Computed values

- trigonal HfSnS<sub>3</sub>Te (space group P3m1): DFT-LDA density of states within about 0.2 eV of the Fermi energy 0.325 states/eV per atom
- Au4BP (space group P4/mmm): r2SCAN meta-GGA density of states within about 0.2 eV of the Fermi energy 0.419 states/eV per atom, direction-averaged Drude plasma frequency 6.805 eV, bare in-plane plasma frequency ω<sub>p</sub>,ab 6.671 eV, intraband plasma energy for polarisation parallel to the c axis 7.066 eV, mean ρ<sub>0</sub> × λ over crystal directions 9.105 10⁻¹⁶ Ω m², basal-plane ρλ 9.243 10⁻¹⁶ Ω m²
- tetragonal PdNi<sub>2</sub>Ga (space group P4/mmm), -0.8% biaxial strain in the (110) plane: revTPSS density of states within about 0.2 eV of the Fermi energy 0.747 states/eV per atom, mean carrier speed at the Fermi energy 2.853 10⁵ m/s, DOS spin polarization near E<sub>F</sub> -56.06 %, largest atomic spin magnetic moment 0.389 Bohr magnetons
- tetragonal Sn<sub>3</sub>CGe<sub>2</sub> (space group I-4m2): HSE12s density of states within about 0.2 eV of the Fermi energy 0.053 states/eV per atom, G<sub>VRH</sub> 44.60 GPa, aggregate Young's modulus Y (VRH) 111.4 GPa, C11 135.3 GPa, C12 36.14 GPa, C13 50.49 GPa
- Rh (space group I4/mmm): vdW-DF3-opt1 density of states within about 0.2 eV of the Fermi energy 1.495 states/eV per atom, mean carrier speed at the Fermi energy 5.272 10⁵ m/s
- tetragonal LaTi<sub>2</sub>Ga<sub>2</sub> (space group I4/mmm): MS-PBEl density of states within about 0.2 eV of the Fermi energy 0.819 states/eV per atom, DOS spin polarization near E<sub>F</sub> 12.12 %, largest atomic spin magnetic moment 0.878 Bohr magnetons
- MAX-phase Nb<sub>2</sub>GaC, +0.8% biaxial strain in the (10-10) plane: r2SCAN meta-GGA density of states within about 0.2 eV of the Fermi energy 0.422 states/eV per atom, energy relative to the unstrained structure 1.942 meV/atom, mean in-plane stress (negative in compression) 2.742 GPa
- tetragonal MoAgPt (space group I4mm), on the lattice of MoRhPt: DFT (PBEsol) density of states within about 0.2 eV of the Fermi energy 0.508 states/eV per atom, mean carrier speed at the Fermi energy 5.665 10⁵ m/s, direction-averaged Drude plasma frequency 5.804 eV, bare in-plane plasma frequency ω<sub>p</sub>,ab 6.292 eV, mean ρ<sub>0</sub> × λ over crystal directions 9.363 10⁻¹⁶ Ω m², basal-plane ρλ 8.071 10⁻¹⁶ Ω m²
- tetragonal LaHg<sub>3</sub>Al (space group I4mm), -0.5% biaxial strain in the (001) plane: DFT-LDA density of states within about 0.2 eV of the Fermi energy 0.395 states/eV per atom, energy relative to the unstrained structure 0.328 meV/atom, mean in-plane stress (negative in compression) -0.434 GPa
- MnP-type PtGe (space group Pnma), +1.5% biaxial strain in the (100) plane, other dimensions held: r2SCAN+SOC density of states within about 0.2 eV of the Fermi energy 0.268 states/eV per atom, energy relative to the unstrained structure 7.616 meV/atom, mean in-plane stress (negative in compression) 4.693 GPa
- orthorhombic Sr<sub>3</sub>Ga<sub>4</sub> (space group Immm): optB88-vdW density of states within about 0.2 eV of the Fermi energy 0.679 states/eV per atom
- rhombohedral Cu<sub>3</sub>In<sub>4</sub> (space group R-3m): OFR2 density of states within about 0.2 eV of the Fermi energy 0.327 states/eV per atom
- trigonal ZrTi<sub>3</sub>N<sub>2</sub>S<sub>2</sub> (space group P3m1): DFT (PBEsol) density of states within about 0.2 eV of the Fermi energy 0.420 states/eV per atom, G<sub>VRH</sub> 125.0 GPa, aggregate Young's modulus Y (VRH) 309.3 GPa, C11 333.9 GPa, C12 102.2 GPa, C13 136.2 GPa
- cubic NbPtCu<sub>4</sub> (space group F-43m), +1.6% biaxial strain in the (110) plane: HSE06 hybrid DFT density of states within about 0.2 eV of the Fermi energy 0.434 states/eV per atom, energy relative to the unstrained structure 6.436 meV/atom, mean in-plane stress (negative in compression) 4.815 GPa
- tetragonal PtCuAl<sub>6</sub> (space group P4/mmm): DFT (PBEsol) density of states within about 0.2 eV of the Fermi energy 0.394 states/eV per atom
- cubic TiCuZnIn (space group F-43m): HSE06 hybrid DFT (remark: doubtful: the average over energy may be far from the value at the Fermi level itself, and can even change the other way) density of states within about 0.2 eV of the Fermi energy 0.433 states/eV per atom
- tetragonal SrPdRuGe<sub>2</sub> (space group I-4m2), on the lattice of SrNiRuGe2: HSE06 hybrid DFT density of states within about 0.2 eV of the Fermi energy 0.227 states/eV per atom
- cubic TaNb<sub>3</sub>C<sub>4</sub> (space group Pm-3m): WC density of states within about 0.2 eV of the Fermi energy 0.358 states/eV per atom
- BaAgCu (space group P-6m2): HSE06 hybrid DFT density of states within about 0.2 eV of the Fermi energy 0.415 states/eV per atom, mean carrier speed at the Fermi energy 5.552 10⁵ m/s
- cubic Sc<sub>3</sub>CPb (space group Pm-3m), on the lattice of Sc3BPb: WC density of states within about 0.2 eV of the Fermi energy 0.559 states/eV per atom
- tetragonal LaCoGa<sub>5</sub> (space group P4/mmm): WC density of states within about 0.2 eV of the Fermi energy 0.363 states/eV per atom
- Al4AsS3 (space group I4/mmm), +3.6% uniaxial strain along [001]: HSE06 hybrid DFT density of states within about 0.2 eV of the Fermi energy 0.283 states/eV per atom, energy relative to the unstrained structure 7.130 meV/atom, uniaxial tensile stress (negative in compression) 3.207 GPa
- cubic NbRu<sub>2</sub>Al (space group Fm-3m), -0.8% uniaxial strain along [001]: r2SCAN+SOC density of states within about 0.2 eV of the Fermi energy 0.046 states/eV per atom, energy relative to the unstrained structure 1.070 meV/atom, uniaxial tensile stress (negative in compression) -2.956 GPa
- HfK₂O₆Ru (space group Fm-3m, cubic): r2SCAN meta-GGA (remark: doubtful: the cells may be in different spin or electronic states, so their differences needn't come from the stated change) density of states within about 0.2 eV of the Fermi energy 0.336 states/eV per atom
- BaAu3Si (space group R3m): HSE12s density of states within about 0.2 eV of the Fermi energy 0.278 states/eV per atom
- ScAgPdIn (space group F-43m): r2SCAN+rVV10 density of states within about 0.2 eV of the Fermi energy 0.508 states/eV per atom, mean carrier speed at the Fermi energy 5.514 10⁵ m/s
- tetragonal Mo<sub>3</sub>Cu<sub>2</sub>Al (space group P4/mmm): r2SCAN meta-GGA density of states within about 0.2 eV of the Fermi energy 0.558 states/eV per atom, direction-averaged Drude plasma frequency 4.947 eV, bare in-plane plasma frequency ω<sub>p</sub>,ab 5.750 eV, intraband plasma energy for polarisation parallel to the c axis 2.698 eV, mean ρ<sub>0</sub> × λ over crystal directions 11.16 10⁻¹⁶ Ω m², basal-plane ρλ 8.423 10⁻¹⁶ Ω m²
- tetragonal Hf<sub>3</sub>ZrN<sub>4</sub> (space group P4/mmm): optB88-vdW density of states within about 0.2 eV of the Fermi energy 0.307 states/eV per atom
- WRu2Zn (space group Fm-3m), at 7.5 GPa: r2SCAN meta-GGA density of states within about 0.2 eV of the Fermi energy 0.118 states/eV per atom
- monoclinic ZnPt<sub>2</sub>Si<sub>2</sub> (space group C2/m), on the lattice of MgPt2Si2: r2SCAN+SOC density of states within about 0.2 eV of the Fermi energy 0.328 states/eV per atom
- cubic ZrFe<sub>4</sub>Pd (space group F-43m): r2SCAN meta-GGA density of states within about 0.2 eV of the Fermi energy 0.756 states/eV per atom, DOS spin polarization near E<sub>F</sub> -66.39 %, largest atomic spin magnetic moment 2.678 Bohr magnetons
- tetragonal LaPdZnGe<sub>2</sub> (space group I-4m2), +2% biaxial strain in the (110) plane, other dimensions held: r2SCAN meta-GGA density of states within about 0.2 eV of the Fermi energy 0.252 states/eV per atom, energy relative to the unstrained structure 10.49 meV/atom, mean in-plane stress (negative in compression) 4.116 GPa